Calculated properties

When Sc₄PS₄ (No. 87) is calculated with HSE06, the average DOS within approximately ±0.4 eV of the Fermi level is 0.250 states/eV per atom.

We ran HSE06 on a neutral Si monovacancy (site 2 of 2) in Ti₂Si (No. 157) (simulation box of 27 atoms) and found that its average DOS within approximately ±0.4 eV of the Fermi level is 0.491 states/eV per atom.

We ran r2SCAN+SOC on a neutral native N interstitial in Zr₈N₇ (No. 12) (simulation box of 30 atoms) and found that its average DOS within approximately ±0.4 eV of the Fermi level is 0.331 states/eV per atom.

We ran PBEsol on Sn substituting for Ir in Mo3Ir (Pm-3n) (1 in 8) and found that its average DOS within approximately ±0.4 eV of the Fermi level is 0.997 states/eV per atom.

We ran mBEEF on Ti3Ir (Fm-3m) and found that its average DOS within approximately ±0.4 eV of the Fermi level is 1.440 states/eV per atom.

When La₈As₃P₃N (No. 166) is calculated with r2SCAN, the average DOS within approximately ±0.4 eV of the Fermi level is 0.547 states/eV per atom.

When Ba substituting for Y (15-fold site) in Y5Si3 (P63/mcm) (1 in 20) is calculated with AM05, the average DOS within approximately ±0.4 eV of the Fermi level is 0.698 states/eV per atom.

When a neutral C vacancy in Nb4AuSiC2 (P-6m2) (32-atom cell) is calculated with HISS, the average DOS within approximately ±0.4 eV of the Fermi level is 0.381 states/eV per atom.

We ran r2SCAN+rVV10 on a Ni-on-Ag substitution in Au₆Ag (No. 123) (1 out of 4) and found that its average DOS within approximately ±0.4 eV of the Fermi level is 0.289 states/eV per atom.

When ZrNi₁₂ (No. 139) is calculated with PBEsol, the average DOS within approximately ±0.4 eV of the Fermi level is 1.544 states/eV per atom, the spin polarisation near the Fermi level is -39.94 % and the maximum local spin moment is 0.465 μB.

When Au substituting for Pt in HfRhPtZn (I-4m2) (1 in 8) is calculated with PBEsol, the average DOS within approximately ±0.4 eV of the Fermi level is 0.317 states/eV per atom.

When a Pd-on-Pt substitution in SrPtZn (No. 62) (1 out of 8) is calculated with r2SCAN, the average DOS within approximately ±0.4 eV of the Fermi level is 0.321 states/eV per atom.

We ran r2SCAN on a Pt-on-Pd substitution (site 3 of 3) in Pd₅Zn₆ (No. 12) (1 out of 15) and found that its average DOS within approximately ±0.4 eV of the Fermi level is 0.288 states/eV per atom.

We ran r2SCAN on a neutral Ru-on-Ta antisite in TaRu5 (C2/c) (36-atom cell) and found that its average DOS within approximately ±0.4 eV of the Fermi level is 0.965 states/eV per atom.

We ran AM05 on Na substituting for Ti in B2 TiRu (Pm-3m) (12.5% Na) and found that its average DOS within approximately ±0.4 eV of the Fermi level is 0.499 states/eV per atom.

When a neutral Si antisite on the Sn site (site 5 of 6) in Sn₆GeSi₅ (No. 6) (simulation box of 24 atoms) is calculated with optB88-vdW, the average DOS within approximately ±0.4 eV of the Fermi level is 0.062 states/eV per atom.